CaZn$_{2}$WN$_{4}$ (Pmn2$_{1}$) was studied in r2SCAN (remark: signs depend on the cell's orientation), where its second-harmonic generation coefficient d31 equals 13.5 pm/V, its second-harmonic generation coefficient d33 equals -13.2 pm/V and its second-harmonic generation coefficient d32 equals 6.33 pm/V. Within r2SCAN, PNF$_{2}$ (Cmc2$_{1}$) (remark: signs depend on the cell's orientation) is found to have a second-harmonic generation coefficient d33 of 2.15 pm/V, a second-harmonic generation coefficient d32 of -0.70 pm/V and a second-harmonic generation coefficient d31 of -0.22 pm/V.